DFT results

DFT (r2SCAN) run on 4H-SiC, Ni_Si center, on the hexagonal site of Si, net spin 2 μB at charge 0 and 3 μB at charge -1 finished: configuration coordinate displacement ΔQ for the 0/-1 transition = 0.65 amu^½ Å, largest single-atom relaxation between charge states 0 and -1 = 0.05 Å
ωB97M-V//ωB97X-D3(BJ) run on gas-phase dissociation HfCl4(SMe2)⁻ → HfCl3(SMe2) + Cl⁻ (remark: not checked against measurements) finished: 0 K dissociation energy = 2.42 eV
transition-state theory on HSE06-D3(BJ)//r²SCAN+rVV10 run on a-Al2O3 slab with 7.2 surface OH per nm², bis(ethylcyclopentadienyl)ruthenium adsorbed on a full inhibitor layer of ethanol (bound by EtOH + OH* → C2H5O* + H2O; 5.4 per nm²), less one molecule per cell,, 1.11 nm² cell, gas at 10 Pa (remark: not checked against measurements; one patch of a glass that a learned potential made; the slab has a lower form; with estimated vibrations) finished: log10 of the equilibrium fractional coverage by the intact molecule at 250 °C, ignoring reactions = -6.5
HSE06 on r²SCAN geometries run on amorphous indium zinc oxide with an atomic In:Zn ratio of 1:1, In atom (bonded to 6 O; 3.83 Å from the defect) at interstitial H (charge -1; as H on metal; nearest metals Zn at 1.6 Å, In at 1.9 Å, Zn at 2.4 Å, Zn at 2.7 Å and In at 2.8 Å) (remark: such values missed their lab check, which had only other elements; a learned potential made the glass; usually not the lowest form at this charge) finished: quadrupole coupling constant C_Q of ¹¹⁵In = -251 MHz
HSE06 on r²SCAN+rVV10 geometries run on zb-AlN:Mg,Hf with Mg on 4.17% and Hf on 4.17% of cation sites, stress-free, one quasi-random Al44Mg2Hf2N48 cell (remark: this method missed its lab check) finished: theoretical band gap Eg (counting any defect levels) = 3.45 eV
DFT (r2SCAN) run on amorphous In-Ga-Zn oxide (In:Ga:Zn = 1:1:4), O atom (bonded to 2 Ga and 2 Zn; 3.98 Å from the defect) at interstitial H (charge -1; as a hydroxyl; nearest metals Zn at 2.5 Å, In at 2.5 Å, Zn at 2.6 Å, Zn at 2.6 Å and In at 2.7 Å) (remark: such values missed their lab check; a learned potential made the glass; it may ionize in a larger cell; metals trap two of the electrons, and in HSE06 such forms are almost never as stable as charge +1; includes a lasting rearrangement of the glass) finished: nuclear quadrupole coupling constant C_Q of ¹⁷O = -2.73 MHz, electric field gradient asymmetry parameter = 0.37
r²SCAN-D4//ωB97X-D3(BJ) run on CCl2CCl + H channel of gas-phase C2HCl3 dissociation, parent molecule: trichloroethylene (remark: not checked against measurements) finished: bond dissociation energy D_0 = 4.46 eV
HSE06-D3(BJ)//r²SCAN+rVV10 run on amorphous HfO2 with 6.7 OH per nm², reaction O-H* + MoO2Cl2 → O-MoO2Cl* + HCl at a full inhibitor layer of trimethoxy(propyl)silane (bound by Si(nPr)(OMe)3 + H* → SiC5H13O2* + CH4O; 2.5 per nm²), less one molecule per cell,, 1.19 nm² cell (remark: not checked against measurements; one patch of a glass that a learned potential made; the separated products may be too high) finished: energy of the separated products relative to the separated reactants = -0.82 eV
PBEsol + harmonic transition-state theory on rescaled r²SCAN geometries and vibrations run on Ru [P63/mmc], O migration by the interstitial mechanism, in the fastest direction, along [001], under 1 bar each of H2O and H2, as if the solution stayed dilute and no compound formed (remark: the same calculation in r2SCAN missed its lab check on diffusivities; reaching this path from the most stable site may cost more) finished: base-10 logarithm of the permeability in atoms per meter per second at 100 °C = -44.6, base-10 logarithm of the permeability in atoms per meter per second at 400 °C = -15.7, base-10 logarithm of the permeability in atoms per meter per second at 800 °C = -2.2
RPBE//r²SCAN+rVV10 run on hydrogen-passivated silicon (001) 2×1 surface at +3.0% strain parallel to the surface, neutral Sn atom on Si's site, 2.51 nm² cell (remark: r2SCAN+rVV10 missed its lab check) finished: ΔE_seg (L9 → L1, surface layer), <0 favourable = -0.06 eV, E(layer 2) − E(layer 9) = -0.19 eV, E_seg, 9th → 3rd layer, between dimer rows (negative if favorable) = -0.32 eV, layer-9-to-layer-3 segregation energy, beneath-dimer-row position, negative values favour segregation = 0.14 eV, segregation energy from layer 9 to layer 4 (between dimer rows), negative if favorable = -0.21 eV, layer-9-to-layer-4 segregation energy, beneath-dimer-row position, negative values favour segregation = 0.17 eV
DFT (r2SCAN) run on interstitial N at the (114)[1-10] symmetric tilt grain boundary in C11b WSi2, one solute atom per 0.82 nm² (remark: not checked against measurements) finished: free-surface minus interface segregation energy per solute atom (Rice-Wang, negative = embrittling), with the most stable site on either fracture surface = -1.63 eV, change in work of separation per area, solute in the most favourable surface site on either side of the fracture = -0.32 J/m², E_seg^FS (interstitial in bulk WSi2 → lowest-energy site on either fracture surface, negative = bound) = -4.26 eV
transition-state theory with Eckart tunneling on PW6B95-D3(BJ)//ωB97X-D3(BJ) run on gas-phase proton-transfer reaction MoOCl4 + H2O2 → MoO(OOH)Cl3 + HCl (remark: the same calculation in ωB97M-V missed its lab check on rates) finished: base-10 logarithm of the limiting high-pressure rate constant k∞ in cm³ molecule⁻¹ s⁻¹ at 100 °C = -18.3, base-10 logarithm of the limiting high-pressure rate constant k∞ in cm³ molecule⁻¹ s⁻¹ at 200 °C = -17.5, base-10 logarithm of the limiting high-pressure rate constant k∞ in cm³ molecule⁻¹ s⁻¹ at 300 °C = -16.9, base-10 logarithm of the limiting high-pressure rate constant k∞ in cm³ molecule⁻¹ s⁻¹ at 400 °C = -16.4
PBE0-D3(BJ) on r²SCAN+rVV10 geometries run on phosphosilicate glass with one P to eight Si (modelled as Si32P4O74), reaction P-O + H2O → P-OH + H-O of one molecule with one P-O bond, lowest found in a search over such bonds (remark: the same calculation in r2SCAN+rVV10 missed its lab check on reaction energies; the glass is a bond-switching model) finished: ΔE_rxn (vs. free molecule + empty glass, negative = favourable) = -0.76 eV
r²SCAN+rVV10 run on layered hexagonal (held flat) GaN with B on 8.33% of the cation sites, clamped to the wurtzite phase's (0001) plane at +3% biaxial strain, one quasi-random Ga44B4N48 cell (remark: not checked against measurements) finished: energy above the wurtzite film = 384.5 meV per formula unit
ωB97M-V//ωB97X-D3(BJ) run on gas-phase proton-transfer reaction Ga(C2H5)3 + HI → Ga(C2H5)2I + C2H6 finished: Eckart κ(T) for the highest transition state at T = 100 °C = 1.2, Eckart κ(T) for the highest transition state at T = 200 °C = 1.1, Eckart κ(T) for the highest transition state at T = 300 °C = 1.1, Eckart κ(T) for the highest transition state at T = 400 °C = 1.1
HSE06//r²SCAN+rVV10 run on initially bare Si0.5Ge0.5(100), with buckled dimers (p(2×2)), after adsorbing 6.5 F per nm², reaction HF(g) → F(surface) + 1/2 H2(g), 1.23 nm² cell (remark: r2SCAN+rVV10 missed its lab check on metals; a rebuilt layer, which a real surface needn't reach; one random arrangement of the alloy) finished: mean reaction energy between zero coverage and this coverage = -1.48 eV
r²SCAN+rVV10 run on isolated Mo adatom on Mo(110) with 0.25 ML of Pd substituted into the surface layer (remark: this method missed its lab check on metal adatoms; the added element's arrangement is assumed) finished: Ead, free-atom reference (negative for exothermic adsorption) = -4.821 eV
r²SCAN+rVV10 run on polar orthorhombic (Pca21) Hf0.5Zr0.5O2 with Ce on 6.25% of the cation sites, (111) film at 0% biaxial strain, one quasi-random Hf15Zr15Ce2O64 cell, uniform polarization reversal through the tetragonal structure finished: transition-state volume per cation = 33.93 Å3, theoretical band gap Eg (at the transition state) = 2.64 eV
HSE06-D3(BJ)//r²SCAN+rVV10 with a CCSD(T) cluster correction run on hydroxylated α-cristobalite SiO2(101) (4.9 OH/nm², single silanols), etch step (*CH2)(*O)2SiF + HCl(g) → (*CH2)(*O)SiClF + *OH (HCl breaking the Si-O back bond; CH2 in place of one of the site's O neighbours), 1.63 nm² cell (remark: not checked against measurements) finished: initial-state adsorption energy Ead (negative for binding) = -0.36 eV, energy of reaction (infinitely separated reactants to product) = 0.88 eV
transition-state theory on RPBE with r²SCAN+rVV10's prefactor run on single H atom adsorbed on Cu(111) (remark: the same calculation in r2SCAN+rVV10 missed its lab check on barriers; only a scale, as the barrier is under 3 kT) finished: single-path hopping rate in the most favourable direction at 250 °C = 9.9e+11 s⁻¹, single-path hopping rate in the most favourable direction at 400 °C = 1.8e+12 s⁻¹
ωB97M-V/C-PCM//B3LYP-D4 with no outer waters and a literature proton hydration energy run on aqueous half-reaction [Fe(CN)5(H2O)]²⁻ + e⁻ ⇌ [Fe(CN)5(H2O)]³⁻, ligand, in any protonation state: cyanide (remark: the same calculation in ωB97M-V/SMD missed its lab check; a species may have a lower form) finished: standard electrode potential vs SHE = 0.13 V
LAK on r²SCAN geometries run on 4.5×10²⁰ cm⁻³ Te-doped SiC (polytype 3C, F-43m, Si-site dopant fraction 0.926%), periodic array of neutral dopants, at the undoped r2SCAN lattice, no spin-orbit coupling (remark: the same calculation in HSE06 missed its lab check) finished: optical effective mass of the undoped host in the rigid-band approximation at the same electron concentration = 0.358 m_e, unscreened plasmon energy of the undoped host at matched electron density in the rigid-band approximation (RBA) = 1.86 eV
HSE06 on r²SCAN+rVV10 geometries run on layered hexagonal (held flat) Al0.67Sc0.33N with compensating vacancies on 4.17% of the cation sites and compensating vacancies on 4.17% of the N sites, stress-free, one quasi-random Al30Sc16N46 cell (remark: this method missed its lab check) finished: theoretical band gap Eg (counting any defect levels) = 1.97 eV
r²SCAN + T-matrix and Boltzmann transport run on m-ZrO2, N_O center, threefold O site, charge -1, no free-carrier scattering, 1e20 defects/cm³, averaged over directions (remark: this method missed its lab check on dopants that give free carriers; the defect's scattering is probably a little low; the host's anharmonic force constants fit less well than usual) finished: κph at T = 200 K = 16.9 W/m·K, κph at T = 400 K = 7.85 W/m·K, κph at T = 600 K = 5.39 W/m·K
r²SCAN+rVV10 run on clean (111) surface of iridium, reaction aniline → C6H6N* + H* (by C-H scission), 1.02 nm² cell (remark: not checked against measurements) finished: ΔEr for forming the adsorbed products from the non-interacting reactants, with the surface annealed = -2.24 eV
DFT (r2SCAN) run on amorphous In-Zn oxide (In:Zn = 1:3), O atom (bonded to 1 In and 3 Zn; 2.51 Å from the defect) at an O vacancy holding one H (charge -1; as H on metal; the missing O was bonded to 1 In and 3 Zn; nearest metals In at 1.4 Å, Zn at 1.8 Å, Zn at 2.1 Å, Zn at 2.7 Å and Zn at 3.3 Å) (remark: not checked against measurements; a learned potential made the glass; it may ionize in a larger cell; metals trap two of the electrons, and in HSE06 such forms are almost never as stable as charge +1; without the cell's charged background, about 0.2 eV higher per unit of positive charge; with the core hole its sign may differ) finished: O 1s binding energy shift without final-state effects, relative to the O average in the defect-free film = -0.18 eV, ΔEB(O 1s, initial state) with respect to the same site in the defect-free cell = -0.48 eV
ωB97M-V//ωB97X-D3(BJ) run on gas-phase dissociation GaCl3(PMe3) → GaCl3 + PMe3 (remark: not checked against measurements) finished: bond dissociation energy D_0 = 1.51 eV
B2GP-PLYP-D3(BJ)//ωB97X-D3(BJ) run on capture of a free electron by vapor-phase Co(SiCl3)(CO)2 with dissociation to Co(CO)2⁻ + SiCl3 (remark: not checked against measurements; a ground state's spin is unsure) finished: 0 K thermochemical limit for the reaction = 1.79 eV
DFT (LDA) run on antipolar Pbca Hf0.5Zr0.5O2 co-doped with 12.5% Y and 6.25% Ge on the cation sublattice and charge-compensated by 3.12% vacancies on the O sublattice, stress-free, one quasi-random Hf13Zr13Y4Ge2O62 cell (remark: not checked against measurements) finished: short lattice constant of the pseudocubic cell = 4.999 Å, second-longest pseudocubic lattice parameter = 5.056 Å, longest pseudocubic lattice constant = 5.191 Å
hybrid DFT (HSE06) run on HfSiO4 [I41/amd], Va_Hf–Va_O pair, in its lowest form at each charge (remark: the supercell may bias an open shell's anisotropy; not checked against measurements) finished: slope of defect formation energy vs. (001) biaxial tensile strain, charge state -3, Fermi level at VBM = -101 meV/%, lowest slope of formation energy vs. tensile strain among defect orientations, uniaxial stress along [100], charge -3, Fermi level at the valence band maximum = -61 meV/%, upper limit over orientations of the formation energy vs. tensile strain slope, uniaxial stress along [100], charge -3, Fermi energy at the valence band edge = -36 meV/%
r²SCAN-D4//ωB97X-D3(BJ) run on gas-phase dissociation AlMeCl2 → AlMeCl + Cl (remark: not checked against measurements) finished: bond dissociation energy D_0 = 5.03 eV
PBEsol on r²SCAN geometries run on an extra Ga atom in organosilicate glass (SiCOH) with two methyl groups to three Si, charge +1, Fermi level at mid-gap, mean over cells' lowest sites (remark: not checked against measurements; the glass is a bond-switching model) finished: formation energy in the Ga-rich limit (bulk Ga reference) = 1.35 eV, E_sol (ref. free Ga atom) = -1.72 eV